Task: estimate the HSE result for Rb substituting for Cs in Cd1 Cs1 Li1 Te2 in I-4m2, No. 119 (1 out of 9).
Answer: calculated max. energy gap near E_F 2.369 eV and calculated electronic gap between occupied and empty levels 2.369 eV

Task: estimate the GGA-PBEsol result for the (101) surface plane of Au1 Ir2 Si2 in I4/mmm, No. 139 (6.9 Å thick layer).
Answer: DOS near E_F (about ±0.2 eV) 0.414 states/eV per atom

Q: What does PET-MAD-S 1.6 (machine-learned potential) give for Au5Zn4Al in P4/mmm (remark: doubtful: it relaxed to a cell whose proportions differ from the given one's by over 8%)?
A: The elastic constant C44 is 36.53 GPa and the Voigt-Reuss-Hill Poisson ratio ν_VRH is 0.436.

Q: What does HSE give for Al1 O3 Sn1 in P-31m, No. 162?
A: The calculated energy gap is 3.47 eV.

Q: What does rev-vdW-DF2 give for neutral antisite Pt on the Al sublattice in Al1 Pt6 Sc1 in P4/mmm, No. 123 (32-atom simulation cell, with respect to the elemental phases) (remark: doubtful: it includes the strain energy of another functional's geometry)?
A: The ΔE_f is 3.38 eV.

Task: estimate the r²SCAN result for a neutral missing Pt atom (site 1 of 4) in ordered PtS₀.₂₅Se₁.₂₅Te₀.₅ in P1, No. 1 (24-atom simulation cell, with respect to the elemental phases) (remark: doubtful: it includes the strain energy of another functional's geometry).
Answer: ΔE_f 2.73 eV

Q: What does GGA-PBEsol give for the (100) surface plane of Cu3 In1 Se4 in I-42m, No. 121 (14.0 Å thick layer)?
A: The DOS near E_F (about ±0.2 eV) is 0.615 states/eV per atom.

Q: What does PBEsol+D3(BJ) give for the (110) surface of CsKSiH6 in F-43m (5.7 Å film)?
A: The E_vac − E_VBM is 3.89 eV.

Q: What does r²SCAN give for Sc substituting for vanadium in D022 vanadium trialuminide in I4/mmm, No. 139 (1 out of 9)?
A: The substitution energy is 0.39 eV.

Task: estimate the HISS result for the (010) surface plane of Ge2 Ni2 Pd4 Si1 in Amm2, No. 38 (5.4 Å thick layer).
Answer: work function 4.68 eV

Q: What does r2SCAN+SOC give for Pb substituting for Sn (site 2 of 3) in Ag1 Ca2 Sn4 Zn3 in C222, No. 21 (1 out of 12) (remark: doubtful: it includes the strain energy of another functional's geometry)?
A: The substitution energy is 0.20 eV.

Task: estimate the HSEsol+SOC result for the (11-20) surface of Mg2Pd3Sb in P-3m1 (9.1 Å film).
Answer: DOS near E_F (about ±0.2 eV) 0.282 states/eV per atom

Task: estimate the MS2 result for a neutral missing Cl atom in a sheet of aluminum oxychloride (24-atom simulation cell, with respect to the elemental phases) (remark: doubtful: it includes the strain energy of another functional's geometry).
Answer: ΔE_f 3.70 eV

Q: What does GGA-PBEsol give for Ag1 Ti1 V1 Zr3 in I4/mmm, No. 139 (remark: doubtful)?
A: The V/N is 18.8 A^3/atom.

Task: estimate the TM result for La3 O1 Zn1 in Imma, No. 74.
Answer: DOS near E_F (about ±0.4 eV) 0.735 states/eV per atom

Q: What does HSE give for the (001) surface plane of Ag4 Ga5 Zn2 in C2/m, No. 12 (12.6 Å thick layer)?
A: The DOS near E_F (about ±0.2 eV) is 0.307 states/eV per atom.

Q: What does HISS give for Hf1 P4 Sb4 Sc1 Zr6 in Cm, No. 8?
A: The DOS near E_F (about ±0.4 eV) is 0.287 states/eV per atom.

Task: estimate the GGA-PBEsol result for Ac1 Ba2 I2 La1 O4 in Amm2, No. 38.
Answer: G_H 18.86 GPa, polycrystalline Young's modulus (Hill) 48.29 GPa, Γ-point frequency of the computational cell's topmost phonon branch 545.8 cm-1, mixing energy relative to BaAcO₂I and BaLaO₂I in the I4mm structure -0.731 meV per atom, Voigt-Reuss-Hill Poisson ratio ν_VRH 0.280 and polycrystalline longitudinal sound velocity 3.152 km/s

Task: estimate the LDA result for Co6 Ir1 Ni2 Pt1 in Pm, No. 6 (remark: doubtful: it includes the strain energy of another functional's geometry).
Answer: mixing energy relative to IrCo₃Ni and PtCo₃Ni in the R3m structure 6.441 meV per atom

Task: estimate the MACE-MPA-0 (machine-learned potential) result for Fe3CoB2 in Fmm2.
Answer: ΔE_f -0.30 eV/atom

Q: What does HSE give for a neutral Ca vacancy (next to 2 Se and 4 Te) in Ca2SeTe in P4/mmm (32-atom cell) (remark: doubtful)?
A: The total spin moment per cell is 2 μ_B.

Task: estimate the r²SCAN result for Ru substituting for Sb in Cu3SbSe4 in I-42m (1 in 4).
Answer: substitution energy 0.42 eV

Task: estimate the HSE result for the (010) surface plane of Cr1 La1 S3 in Pnma, No. 62 (3.8 Å thick layer).
Answer: surface energy σ 0.62 J m⁻²

Q: What does PBEsol+D3(BJ) give for Ag substituting for Mg in As4 Be1 Mg1 Sn2 in I-4, No. 82 (1 out of 4) (remark: doubtful: it includes the strain energy of another functional's geometry)?
A: The substitution energy is 1.68 eV.